Computed values

Q: What does HSE06 with spin-orbit coupling give for HgAlSbTe (Pmm2, No. 25)?
A: The linear spin-splitting coefficient at the conduction band minimum (HSE06) is 0.97 eV Å, the overall single-axis fraction of the CBM spin texture (HSE06) is 89 %, the difference between the minimum direct gap and the fundamental gap (HSE06+SOC) is 0.00 eV, the HSE06-calculated overall uniaxial share of spin polarisation at the valence band edge is 89 %, the valley splitting Δ_v of the valence band edge at the HSE06 level is 0.000 meV and the Rashba character of the spin texture around the conduction band minimum in HSE06 is 18 %.